DFT results

Mo (#229), C_i migration, rate-limiting transition state for 3D diffusion, C adjacent to 4 Mo
functional: r²SCAN
closest C-Mo contact: 1.99 Å
C offset from the nearest ideal Mo position: 1.76 Å
jump length λ of the carbon atom: 1.58 Å